According to SOGGA, a Sn_Si center in Fe10ZrSi2 (C2/m) (substituted fraction x = 1/4) has a density of states within about 0.4 eV of the Fermi energy of 0.933 states/eV per atom, a spin polarisation near the Fermi level of -12.61 %, a total spin moment per cell of 38.37 μ_B and a maximum site-projected spin moment of 2.268 μ_B. At the HSEsol level, MoTiGe4 (F222) shows a density of states within about 0.2 eV of the Fermi energy of 0.296 states/eV per atom. According to r²SCAN+D3(BJ)-ATM, In3Pd2Ca2 (C2/m) has a heat of formation of -0.71 eV per atom. At the DFT-HSE06 level, ordered Cs0.5Na0.5Li2Bi (P3m1) shows a theoretical energy band gap of 0.44 eV. At the DFT-PBEsol level, a film, in (100) orientation, of AlCo2Ti (slab thickness of about 9 Å, indexed in the ordered cell, Al atoms nearest the surface replaced with Mg) (remark: doubtful: the cells may be in different spin or electronic states, so their differences needn't come from the stated change) shows a density of states within about 0.2 eV of the Fermi energy of 0.876 states/eV per atom. At the DFT-HSE06 level, a Se_Cl center in AuRb2Cl (R-3m) (substituted fraction x = 1/7) shows a substitution energy E_sub of 3.05 eV. At the DFT (LDA) level, a Tl_In center in In2Ti5N3 (R-3m) (substituted fraction x = 1/8) shows a density of states within about 0.4 eV of the Fermi energy of 0.536 states/eV per atom. At the DFT (LDA) level, the (100) surface of Y3PSb2 (I4/mmm) (6.3 Å film) shows a density of states within about 0.2 eV of the Fermi energy of 0.534 states/eV per atom. At the DFT-r2SCAN level, a (11-20) slab of 6R-calcium disilicide (d_slab = 3.9 Å) shows a WF of 3.63 eV. According to HISS+SOC, a film, in (110) orientation, of ordered AlP0.5As0.5 (thickness of about 8 Å, with substitution of the outermost As by N) has an ionization energy of 5.76 eV. At the DFT-r2SCAN level, a Co_Mg^{0} center in BiCo2MgO6 (R3) (40-atom supercell) shows a maximum site-projected spin moment of 2.713 μ_B. At the DFT-r2SCAN level, a (101) slab of Sn4AuPt (P4/mmm) (d_slab = 3.8 Å) shows a mean nearest-neighbor separation of 2.772 angstrom, a vertical distance between the film's topmost and bottommost nuclei of 1.899 angstrom and a closest atom–atom distance of 2.726 angstrom.